DFT results

| compound | space group | system | method | remark | result |
|---|---|---|---|---|---|
| one ruthenium atom incorporated on the silicon sublattice of Ti<sub>5</sub>Si<sub>3</sub> at 2.6 Å below the Si/Ti-terminated (0001) face | - | - | RPBE on rescaled rev-vdW-DF2 geometries | the same calculation in rev-vdW-DF2 missed its lab check on pure metals; run without spin, though it may be magnetic; reference state: run without spin, though it may be magnetic | seg. energy (ref. like site at depth 5.1 Å, negative favors this site) -0.36 eV |
| AlN | P63mc | ordered alloy with Sc on 1 of 2 Al sites, wurtzite structure, neutral AlScN2 cell of symmetry P3m1, Sc fills whole (0001) planes | DFT-r2SCAN | good to about 1 Å³ | volume difference from the pure host crystal per scandium atom 7.8 Å3 |
| amorphous gallium-zinc oxide (5:1 Ga:Zn) | - | O atom (neighbours Ga at 1.84 Å (which has 4 O), Ga at 2.01 Å (4 O), Zn at 2.05 Å (5 O), Ga at 2.23 Å (5 O); 2.58 Å from the defect) at an O vacancy (charge +2; the missing O was bonded to 3 Ga; nearest metals Ga at 2.1 Å, Ga at 2.6 Å, Ga at 2.7 Å, Ga at 2.9 Å and Ga at 3.8 Å) | r²SCAN ΔSCF | not checked against measurements; a learned potential made the glass; includes a lasting rearrangement of the glass; without the cell's charged background, about 0.2 eV higher per unit of positive charge | XPS chemical shift ΔE<sub>b</sub> of the O 1s level relative to its mean in the defect-free film 0.18 eV |
| an O vacancy with added NH near the interface of amorphous ZrO2 on amorphous Al2O3 | - | 0.1 Å into the amorphous Al2O3 from interface 1 | DFT-HSE06 | one site in one model; this method missed its lab check | A<sub>iso</sub>(14N) of the atom with the highest spin population, q = +1 31.2 MHz |
| hydroxylated monoclinic ZrO<sub>2</sub>(-111) surface (4.5 bridging OH/nm²) | - | surface Zr atom (bonded to 6 O, and to N of the adsorbate; 1.5 Å below the adsorbate-free surface's top heavy atom) beside the adsorbed product of the step O-Hf(NMe2)3* + H2O → O-Hf(NMe2)2(OH)* + HNMe2 (earlier: Hf(NMe2)4 binds at O-H and loses NMe2 as HNMe2), coverage 0.75 per nm² | HSE06 ΔSCF on r²SCAN+rVV10 geometries | its lab check passed, but had no case like this; the product may have lower forms; less sure for a transition metal in a compound | Zr 3d5/2 binding energy shift relative to the substrate peak -0.06 eV |
| zinc blende AlN with In on 16.7% of the cation sites and Y on 16.7% of the cation sites | - | stress-free, one quasi-random Al32In8Y8N48 cell | DFT (LDA) | not checked against measurements | energy relative to the wurtzite phase 44.9 meV per formula unit |
| Ru | P6<sub>3</sub>/mmc | ordered alloy with As substituting for 1 of 16 Ru atoms, neutral Ru15As cell of symmetry P-6m2, in tension along [0001], other stresses relaxed | DFT-r2SCAN | run without spin, though a magnetic state lies lower at the highest stress | ΔV/V<sub>0</sub> at 11.1% tensile strain 6.4 %; ΔV/V<sub>0</sub> at 12.5% tensile strain 7.1 %; ΔV/V<sub>0</sub> at 15% tensile strain 8.5 % |
| Ga adatom on Ni(100) | - | - | transition-state theory on RPBE | the same calculation in r2SCAN+rVV10 missed its lab check on barriers; the prefactor is assumed, and may be tenfold off | adatom-surface atom exchange rate per path at 25 °C 0.00025 s⁻¹; adatom-surface atom exchange rate per path at 100 °C 0.47 s⁻¹; adatom-surface atom exchange rate per path at 250 °C 2500 s⁻¹; adatom-surface atom exchange rate per path at 400 °C 290000 s⁻¹ |
| PtAl<sub>2</sub> | Fm-3m | fluorite-type structure, under a constant hydrostatic tension of 2 GPa, in tension along [100], other stresses relaxed, stress and strain counted from the hydrostatic state | DFT-r2SCAN | past the first instability in r2SCAN | strain enthalpy at 25% tensile strain 244.0 meV per atom; strain enthalpy at 27.5% tensile strain 294.1 meV per atom; strain enthalpy at 30% tensile strain 348.5 meV per atom; strain enthalpy at 32.5% tensile strain 407.3 meV per atom; strain enthalpy at 35% tensile strain 470.7 meV per atom; strain enthalpy at 37.5% tensile strain 538.0 meV per atom |
| GaN (P63mc) with Hf on 6.25% of the Ga sites (2.7×10²¹ cm⁻³) | - | periodic array of neutral dopants, at the undoped r2SCAN lattice, no spin-orbit coupling | TASK on r²SCAN geometries | not checked against measurements; the Fermi level is uncertain | E<sub>F</sub> − E<sub>C</sub> 1.824 eV |
| amorphous In-Ga-Zn oxide (In:Ga:Zn = 2:3:1) | - | O atom (neighbours Ga at 1.85 Å (which has 4 O), Ga at 1.86 Å (4 O), Zn at 2.01 Å (4 O)), defect-free, quenched sample 5 | DFT-r2SCAN | not checked against measurements; a learned potential made the glass | ΔE<sub>B</sub>(O 1s, initial state) with respect to the pristine-film O average -0.07 eV |
| TS of the ligand exchange Rh(CH<sub>2</sub>CHCH<sub>2</sub>)<sub>3</sub>(g) + Zn(C<sub>2</sub>H<sub>5</sub>)<sub>2</sub>(g) → Rh(CH<sub>2</sub>CHCH<sub>2</sub>)<sub>2</sub>(C<sub>2</sub>H<sub>5</sub>)(g) + Zn(CH<sub>2</sub>CHCH<sub>2</sub>)(C<sub>2</sub>H<sub>5</sub>)(g) | - | singlet path | ωB97X-D3(BJ) | - | imaginary frequency ν‡ (absolute value) 56 cm⁻¹; rhodium–zinc interatomic distance for the additional bond joining the reactants 2.40 Å; Mayer bond order of the additional Rh–Zn bond between the two reactants 0.28; carbon–zinc interatomic distance for the additional bond joining the reactants 2.61 Å; Mayer bond order of the additional C–Zn bond between the two reactants 0.19; total Hirshfeld charge of the reactant 1 fragment 0.04 e |
| Ca/Mo co-substituted HfO<sub>2</sub> (monoclinic, P21/c) with cation fractions of 3.12% and 3.12%, respectively | - | stress-free, one quasi-random Hf30CaMoO64 cell | r²SCAN+rVV10 | - | tr(ε^S)/3 (static, relative) 18.1; minimum principal value of the static relative permittivity tensor at fixed strain 14.7; intermediate principal value of the clamped static dielectric tensor 19.0; largest eigenvalue of the static dielectric tensor at fixed strain 20.7 |
| product complex of the gas-phase silylation Mo(CH2CHCH2)Cp(CO)2 + SiH2Cl2 → Mo(SiHCl2)Cp(CO)2 + CH3CHCH2 | - | singlet | PBE0-D3(BJ)//ωB97X-D3(BJ) | not checked against measurements | H − H(separated reactants) at 298 K -75.4 kJ/mol |
| AlH(CH3)2 adsorbed on Al-terminated θ-CuAl2(001) precovered with 9.6 Cl per nm² | - | 1.46 nm² cell | RPBE//rev-vdW-DF2 | the same calculation in rev-vdW-DF2 missed its lab check on clean surfaces; the surface itself rearranges; the layer rearranges into a higher form than its reference, and a lower one may exist; the layer has a lower arrangement that the search missed; may include a further rebuilding of the surface; it binds differently on the clean surface | shift in adsorption energy vs. the clean surface (positive if weaker) 0.60 eV |
| diamond-cubic Ge | Fd-3m | complex of a substitutional Ga dopant and a substitutional Ga dopant, net spin 1 μB at charge -1 and 0 μB at charge -2 | HSE06 + one-dimensional multiphonon theory | the pair isn't bound at some charges; the carrier changes its orbital on the way; from an extrapolated curve; other routes probably dominate; such values missed their lab check badly, and real capture can be far faster | electron capture cross section by direct multiphonon emission at 300 K for the defect in charge state -1 9.4e-20 cm²; electron capture cross section by direct multiphonon emission at 150 K for the defect in charge state -1 1e-21 cm²; electron capture cross section by direct multiphonon emission at 450 K for the defect in charge state -1 6.7e-19 cm²; electron capture coefficient C<sub>n</sub> at 300 K by direct multiphonon capture, initial charge state -1 2.4e-12 cm³/s; E<sub>σ</sub> for electron capture near 300 K, initial charge state q = -1 0.14 eV |